crystal; symmetry; functional; theoretical density [g/cm3]; mean nearest-neighbour (NN) spacing [Å]; lattice constant a [Å]; lattice parameter b [Å]; cell parameter along the c axis [Å]; mean distance d_avg of the 4 nearest atoms from the Sn site [Å]
orthorhombic K2Au2SnTe4; C222; HSE06; 6.039; 2.973; 5.824; 15.11; 6.881; 2.772